Crystal  Case  Method  Remark  C 1s XPS peak position on a binding-energy scale zeroed at the adsorbate-free surface's vacuum level and calibrated with one measured line [eV]
dried amorphous SiO2, with strained, exposed Si and 1.4 free OH per nm²  C atom (in C4H10N; bonded to 3 H and C; one of 2 alike) of reacted SiH2(NEt2)2 (split into C4H12NSi (on O) and C4H10N (on Si)), coverage 0.69 per nm²  PBEsol ΔSCF on r²SCAN+rVV10 geometries  its lab check passed, but had no case like this; one small patch, and a learned potential made the glass; the surface is metastable, as it has a lower form; other products may be lower  290.21